rev-vdW-DF2//r2SCAN+rVV10 predicts that the reaction Mg(C5H5)2(g) → MgC5H5* + C5H5* (dissociative adsorption; MgC5H5 goes to the N atom and C5H5 to the In atom) at two top atoms that face each other across a trough (bare In and bare N) on adsorbate-free InN(11-20) (in-plane supercell area 1.40 nm²) (remark: not checked against measurements) has a pre-reaction adsorption energy, negative when bound of -1.73 eV and an overall reaction energy, from the separated reactants to the product of -0.62 eV.

r2SCAN+rVV10 predicts that the etch step CHF3(g) → CF (on 3 Ta) + F (on 1 Ta) + F (on 3 Ta) + H (on 1 Ta), where that H hasn't left its own atom, but only leans on the surface (CHF3 breaking its C-F bond) on bare θ-TaN(0001), ending in Ta (0.89 nm² cell) (remark: a structure isn't fully relaxed; its electronic state is in doubt; the surface is metastable, as it has a lower form) has a zero-point vibrational energy correction to the TS energy, with separated reactants as the zero of energy of -0.07 eV.

LAK on r2SCAN geometries predicts that an O atom (bonded to 5 Zn; to 4 Zn without the defect; 3.18 Å from the defect) at interstitial H (charge -1; as H on metal; nearest metals Zn at 1.6 Å, In at 1.9 Å, Zn at 2.7 Å, Zn at 3.0 Å and Zn at 3.1 Å) in indium zinc oxide (amorphous, 1 In per 3 Zn) (remark: such values missed their lab check; a learned potential made the glass; usually not the lowest form at this charge) has a ¹⁷O quadrupolar coupling constant C_Q of -2.39 MHz.

DFT-HSE06 predicts that Ir on In's site in bixbyite In2O3 [Ia-3] (on the In site with 6 O neighbours at a mean 2.18 Å, net spin 2 μB at charge +2 and 1 μB at charge +1) (remark: such values missed their lab check) has a photoluminescence linewidth at 0 K for recombination of a conduction-band electron with the defect in charge state +2 of 0.47 eV.

B3LYP-D4/C-PCM gives the intermediate in the aqueous oxidation of the Si-Ge bond of SiH(GeH3)2-GeH3 (a cluster model of SiGe) by H2O2 with HF (3 further explicit waters, etchant at 1 mol/L, its parts already together, multistep oxidation; at this point: adduct) an internuclear distance of the scissile Si–Ge bond to the leaving group of 2.414 angstrom, an interatomic distance between Si and O in the new bond of 1.856 angstrom and an angle between the newly bound group and the leaving group at the reaction center of 84 degrees.

r2SCAN-D4//ωB97X-D3(BJ) predicts that gaseous YH(tBu)2 (name: bis(tert-butyl)hydridoyttrium) (remark: not checked against measurements) has a first vertical ionization energy of 6.81 eV, a first adiabatic ionization energy (cation relaxes to a rearranged structure) of 6.24 eV, an adiabatic electron affinity (AEA) for forming the rearranged anion of 0.72 eV and an anion VDE (rearranged anion structure) of 0.86 eV.

r2SCAN+rVV10 predicts that the band of the O-H stretch of hydrogen-bonded OH bonded to Si (the higher in wavenumber of 2 such; one mode per cell) at the reacting site before the step O-H* + SiMe3(NC4H8) → O-SiMe2(NC4H8)* + CH4 on amorphous SiO2 surface model (OH coverage = 4.1 nm⁻²) (1.5 nm² per periodic cell) (remark: such values missed their lab check in r2SCAN+rVV10; one small patch, and a learned potential made the glass) has a harmonic frequency of 3607 cm⁻¹ and a vibrational wavenumber in the harmonic approximation with hydrogen exchanged for deuterium of 2626 cm⁻¹.

RPBE on r2SCAN geometries gives Ag migration by the vacancy mechanism in IrO2 [P42/mnm] (on Ir's site, paired with a vacancy of Ir, rich limits set by the pure elements or spontaneous vacancies, ignoring other compounds) (remark: the same calculation in r2SCAN missed its lab check; a structure wasn't relaxed in its final electronic state; diffusion in real samples may be far faster) an activation energy of diffusion with equilibrium vacancies, Ir-rich of 6.13 eV and an activation energy of diffusion with equilibrium vacancies, O-rich of 4.30 eV.

LAK on r2SCAN geometries predicts that the metal atom (of those within 4 Å) whose 1s level changes most at an O vacancy (charge +2) in gallium zinc oxide (amorphous, 1 Ga per 5 Zn) (remark: such values missed their lab check; a learned potential made the glass; some sites include a lasting rearrangement of the glass) has an average magnitude of C_Q(⁶⁷Zn) over 25 such Zn sites of 49.2 MHz, a minimum absolute nuclear quadrupole coupling constant C_Q of zinc-67 among 25 sites where that atom is zinc of 17.1 MHz, a 25-site maximum of the magnitude of C_Q = eQV_zz/h for Zn-67 where the atom in question is Zn of 61.8 MHz, a 1σ variation over 25 Zn sites in the unsigned ⁶⁷Zn NMR quadrupolar coupling C_Q of 10.6 MHz, an average of abs(C_Q) for zinc-67 over the 18 sites where it is bound to 3 O of 52.9 MHz and an average of abs(C_Q) for zinc-67 over the 5 sites where it is bound to 4 O of 31.0 MHz.

DFT-r2SCAN gives an Al vacancy with added 3 H near the interface of amorphous Al2O3 on amorphous InGaZnO4 (1.8 Å into the amorphous Al2O3 from interface 1) (remark: one site in one model; includes a wider rearrangement of the stack; not checked against measurements) an Eb (positive = bound) vs. 3 isolated interstitial H atoms 5.2 Å into a-Al2O3, EF at midgap of a-InGaZnO4 of 3.28 eV and a binding energy, positive = bound, referenced to 3 separate H interstitial atoms 5.2 Å into the amorphous Al2O3, at EF = EC(a-InGaZnO4) of 3.28 eV.

r2SCAN with a full core hole gives an O atom (neighbours Zn at 1.93 Å (which has 4 O), In at 2.09 Å (5 O), In at 2.09 Å (5 O), In at 2.41 Å (6 O)) in a-In–Ga–Zn–O with cation ratio In:Ga:Zn = 2:1:2 (defect-free, melt-quenched sample 2, broadened by 1 eV, energy scale aligned to the experimental peak of ZnO) (remark: not checked against measurements; a learned potential made the glass) an O K-edge absorption intensity at the top of peak 1 of 4 (as a cross section) of 0.75 Mb, a X-ray absorption cross-section σ at the 2nd of 4 O K-edge peaks of 0.78 Mb, a σ_peak (O K-edge XAS, peak 3 of 4) of 0.77 Mb and a maximum cross-section of the 4th of 4 peaks in the O K-edge absorption spectrum of 0.45 Mb.

r2SCAN-D4//ωB97X-D3(BJ) gives the reactant complex of the gas-phase abstraction Rh(acac)3 + CH3 → Rh(CH3C(O)CHC(CH2)O)(acac)2 + CH4 (doublet; acac: acetylacetonate) (remark: not checked against measurements) an enthalpy relative to the separated reactants at 298 K of -7.3 kJ/mol.

optB88-vdW//rev-vdW-DF2 predicts that SiF3I(ads) → SiF2I(ads) + F(ads) on tetragonal MoSi2(110) (Mo/Si termination) (remark: the same calculation in rev-vdW-DF2 missed its lab check; only an estimate, as no saddle converged) has an activation energy from the adsorbed reactant of 0.48 eV and an apparent activation energy relative to the gas-phase reactant of -0.36 eV.

r2SCAN+rVV10 gives a free-standing (100) film of 6 cation layers cut from antipolar orthorhombic (Pbca) Hf0.5Zr0.5O2 (indexed on a 10.0 × 5.2 × 5.1 Å cell, Hf and Zr in alternate planes, with 1 × (3 O replaced by 2 N) on each face per 27 Å² cell) (remark: not checked against measurements; the k-mesh can miss a band edge) a depth of the valence band maximum below the higher of the two surface vacuum levels of 6.52 eV, an IE (lower-E_vac face) of 5.17 eV, an E_vac − E_CBM at the surface with the higher vacuum level of 4.05 eV, a χ (surface with lower E_vac) of 2.70 eV and a theoretical bandgap (counting any surface states) of 2.46 eV.

DFT (LDA) predicts that Ce:ZrO2 in the antipolar Pbca phase, 6.25 cation% Ce (on a (001) polar-phase template at +3% epitaxial strain, in its own energetically favored orientation, one Zr30Ce2O64 quasirandom configuration) (remark: not checked against measurements) has a theoretical bandgap (counting any defect levels) of 2.16 eV.

DFT-HSE06 gives Fe replacing Si (Fe(Si)) in 3C-SiC (3C polytype, charge 0, spin 2, about C3v symmetry, nucleus: Si with 4 C at 1.88 to 1.90 Å, 3.09 Å from the atom with the most spin, mean of 3 alike) (remark: may be spin-contaminated) a net spin within the atom's Voronoi cell of 0.014 electrons, a l = 0 projected spin population in the atom's PAW sphere of 0.004 electrons, a p-projected spin magnetization within the atom's PAW sphere of 0.008 electrons and a d-orbital spin population in the atom's PAW sphere of -0.002 electrons.